Within r²SCAN with HSE06 band edges, the Na/GaN(000-1) contact (remark: this method failed its lab check) is found to have a φBn of 2.04 eV and a φBp of 1.12 eV. Within r²SCAN+rVV10, Si₂N₂O(110) (sinoite type) with a Nb(110) overlayer (remark: this method failed its lab check) is found to have an interface separation energy of 2.66 J/m², a work of adhesion (capped at twice the metal surface energy) of 2.66 J/m² and a wetting angle θ of 86 °.